DFT results

With mBEEF, we obtain for InTi₃N (space group Pmmm) a formation energy from the elements of -0.9 eV/atom.
With rMS-RPBEl, we obtain for MgGa2SeS2Te (space group P1) a mixing enthalpy with respect to P1 MgGa₂Se₃Te and P1 MgGa₂S₃Te of 1.547 meV per atom.
With DFT-PBEsol, we obtain for Mg₄OTe₃ (space group R3m) a conduction-band effective mass of 0.19 m0.
With DFT-PBEsol, we obtain for Cd₂Pd₂MgBa (space group P3̄m1) a density of states within about 0.2 eV of the Fermi energy of 0.433 states/eV per atom.